* PtAg (P-6m2), +2.25% uniaxial strain along [0001]: GGA-PBEsol mean ε_trans -0.500 %
* monoclinic Ge2SSe3 (C2): GGA-PBEsol calculated direct band gap 1.851 eV